Formula	System	Theory	Shortest bond length from Bi to the ligand's carbonyl O [Å]	Longest bond length from Bi to the ligand's carbonyl O [Å]	Bi–OH bond length [Å]	d_min(Bi–OH2) [Å]	Longest Bi–OH2 bond length [Å]
[Bi(C₅H₇O₂)(OH)(H₂O)₂]+ in water	roughly square pyramidal, singlet, ligand bound by 2 carbonyl O; ligand, in any protonation state: acetylacetonate	B3LYP-D4/C-PCM with no outer waters	2.268	2.275	2.125	2.560	2.590